Calculated properties

Crystal; System; Method; Remark; Result
V_O+NH near the interface of amorphous SiO2 on amorphous InGaZnO4; 0.3 Å from interface 1 on the amorphous SiO2 side; HISS; "one site in one model; a nearby site is lower; a lower state of another sort isn't counted; the passivant doesn't stay bonded at the defect; includes a wider rearrangement of the stack; an unsure charge correction; not checked against measurements"; E_bind(NH) (relative to the isolated radical, Fermi energy at the VBM of amorphous InGaZnO4, positive if exothermic) 9.96 eV
NH-decorated O vacancy near the interface of orthorhombic Hf0.5Zr0.5O2(100) on an amorphous SiO2 layer; 0.3 Å from interface 1, on the orthorhombic Hf0.5Zr0.5O2 side; HISS; "one site in one model; the passivant doesn't stay bonded at the defect; includes a wider rearrangement of the stack; its depth differs with its charge; not checked against measurements"; binding energy (positive if bound) relative to a free NH radical (Fermi level at the VBM of orthorhombic Hf0.5Zr0.5O2) 9.72 eV
V_O+NH near the interface of amorphous Al2O3 on amorphous SiO2; 1.2 Å from interface 1 on the amorphous Al2O3 side; DFT (r2SCAN); "one site in one model; a nearby site is lower; a lower state of another sort isn't counted; includes a wider rearrangement of the stack; a lower structure may be missing; the passivant doesn't stay bonded at the defect; not checked against measurements"; "EB vs. free NH radical, positive if bound, constant charge +2 2.05 eV; E_bind(NH) (relative to the isolated radical, Fermi energy at the VBM of amorphous Al2O3, positive if exothermic) 2.05 eV"
an O vacancy with added NH near the interface of amorphous La2O3 on amorphous SiO2; 1.8 Å into the amorphous La2O3 from interface 1; HISS; "one site in one model; not checked against measurements"; EB vs. free NH radical, positive if bound, constant charge 0 6.52 eV
interfacial O-vacancy–NH complex at the a-SiO2/1L-MoS2 interface; 1.8 Å from interface 1 on the amorphous SiO2 side; r2SCAN+rVV10; "one site in one model; not checked against measurements"; "EB vs. free NH radical, positive if bound, constant charge 0 6.97 eV; binding energy (positive if bound) relative to a free NH radical (Fermi level at mid-gap of monolayer MoS2) 6.97 eV; binding energy (positive if bound) relative to a free NH radical (Fermi level at the CBM of monolayer MoS2) 6.97 eV"
regular Si-Si bond with added NH near the interface of SiO2 on Si0.5Ge0.5(001) strained to Si; Si0.5Ge0.5 side of interface 1, d = 1.6 Å; hybrid DFT (HSE06); "one site in one model; a lower structure may be missing; not checked against measurements"; "EB vs. free NH radical, positive if bound, constant charge 0 4.71 eV; NH binding energy (positive = bound), free-radical reference, Fermi level at the top of the Si0.5Ge0.5 valence band 4.71 eV; binding energy relative to an isolated NH radical (positive if bound), EF at the middle of the Si0.5Ge0.5 gap 4.71 eV; NH removal energy to a free NH radical with EF at the Si0.5Ge0.5 conduction-band minimum 4.71 eV"
O vacancy with added NH near the interface of SiO2 on Si0.75Ge0.25(001) strained to Si; Si0.75Ge0.25 side of interface 1, d = 0.3 Å; HISS; "one site in one model; not checked against measurements"; "EB vs. free NH radical, positive if bound, constant charge 0 6.25 eV; NH binding energy (positive = bound), free-radical reference, Fermi level at the top of the Si0.75Ge0.25 valence band 6.25 eV; binding energy relative to an isolated NH radical (positive if bound), EF at the middle of the Si0.75Ge0.25 gap 6.25 eV; NH removal energy to a free NH radical with EF at the Si0.75Ge0.25 conduction-band minimum 6.25 eV"
V_O+NH near the interface of amorphous HfO2 on amorphous InGaZn4O7; 0.6 Å from interface 1 on the amorphous InGaZn4O7 side; HISS; "one site in one model; a nearby site is lower; a lower state of another sort isn't counted; includes a wider rearrangement of the stack; a lower structure may be missing; the passivant doesn't stay bonded at the defect; an unsure charge correction; its depth differs with its charge; not checked against measurements"; "E_bind(NH) (relative to the isolated radical, Fermi energy at the VBM of amorphous InGaZn4O7, positive if exothermic) 12.28 eV; NH binding energy Eb (vs. free radical, positive = bound, EF at a-InGaZn4O7 midgap) 5.49 eV"
a regular Ge-Ge bond with added NH near the interface of nitrided GeO2 on Ge(001); 1.1 Å into the Ge from interface 2; HISS; "one site in one model; a lower structure may be missing; the defect moves or rebonds away from this site; not checked against measurements"; "EB vs. free NH radical, positive if bound, constant charge 0 3.52 eV; Eb (positive = bound) vs. free NH radical, EF = E_VBM of Ge 3.52 eV; binding energy relative to an isolated NH radical (positive if bound), EF at the middle of the Ge gap 3.52 eV; passivation energy relative to a free NH radical (positive for binding), EF at the conduction-band edge of Ge 3.52 eV"